Calculated properties

crystal; space group; system; theory; Re Bader charge [e]; magnetic moment on the Re atom [μB]; defect relaxation volume [Å³]; shortest Re-N interatomic distance [Å]; shortest Re-Mo interatomic distance [Å]
MoN; No. 62; Re substituting for Mo (ReMo); r²SCAN; 1.38; 0; -0.3; 2.14; 2.65